Within r2SCAN, the Mn-Co-Ru compound Mn$_{6}$CoRu (P4/mmm) is found to have an elastic shear modulus of 73 GPa and a Young's modulus of 180 GPa.

Within r2SCAN, Sc$_{4}$Al$_{2}$O$_{9}$ (scandium aluminum oxide) (P2$_{1}$/c) is found to have an elastic shear modulus of 70 GPa and a Young's modulus of 183 GPa.